According to r2SCAN, monoclinic Ag2MgO2 (P2_1/c) has a magnetic moment of 0.0 μB/atom. According to r2SCAN, monoclinic B3C10N3 (Cm) has a magnetic moment of 0.0 μB/atom. According to r2SCAN+rVV10, monoclinic IrWO5 (P2_1/c) (remark: the magnetic order is undecided) has a magnetic moment of 0.1 μB/atom. At the r2SCAN level, orthorhombic Tc5RuSb (Cmce) shows a magnetic moment of 0.0 μB/atom.